{"formula": "YNiC2", "sg": "Amm2", "case": "on the lattice of LaNiC2", "xc": "DFT-PBEsol", "nearest-neighbor distance averaged over all atoms [Å]": 1.857, "⟨d_NN⟩ (Y site, 14-fold coordination) [Å]": 2.906}
{"formula": "PtMo3Se5Te3", "sg": "P3m1", "xc": "DFT-PBE", "remark": "doubtful: it includes the strain energy of another functional's geometry", "heat of formation [eV/atom]": -0.34}
{"formula": "Sc2AlN3", "sg": "Immm", "xc": "DFT-PBEsol", "hole effective mass (harmonic mean over directions) [mₑ]": 0.387}
{"formula": "ZnSnO3", "sg": "R3c", "case": "-3.6% biaxial strain parallel to (0001)", "xc": "rev-vdW-DF2", "effective mass of electrons [mₑ]": 0.18}
{"formula": "Co3Cu4Ti", "sg": "P3m1", "xc": "DFT-PBEsol", "electronic density of states near the Fermi level (within about 0.2 eV) [states/eV per atom]": 0.712, "spin polarization ratio near the Fermi energy [%]": -41.84, "maximum local spin moment [μB]": 1.585}
{"formula": "Ag3Cu5O4", "sg": "Cm", "case": "+3% biaxial strain parallel to (001)", "xc": "vdW-DF-cx", "remark": "doubtful: the gap is so narrow that the bands may be inverted", "hole effective mass (harmonic mean over directions) [mₑ]": 1.048}
{"formula": "ordered W0.75Mo0.25S2", "sg": "Imm2", "case": "[100], [010] shear strain component = +2.25%", "xc": "PBE+D3(BJ)", "remark": "doubtful", "effective mass of electrons [mₑ]": 0.55}
{"formula": "PbZnSiS4", "sg": "R3m", "case": "-1% biaxial strain in the (0001) plane", "xc": "PBE+D3(BJ)", "calculated energy gap [eV]": 0.00}